Simulation summary

r2SCAN+rVV10 and r2SCAN run on ZnIn2S4 (R3m) (remark: signs depend on the cell's orientation) finished: e15 component of the piezoelectric stress tensor = 0.05 C/m2, e22 component of the piezoelectric stress tensor = -0.05 C/m2, e31 component of the piezoelectric stress tensor = 0.33 C/m2, e33 component of the piezoelectric stress tensor = 1.08 C/m2
r2SCAN+U+rVV10 run on cubic Rb₂MnCl₆ (Fm-3m) finished: gravimetric heat capacity at constant volume (298 K) = 0.481 kJ/(kg K)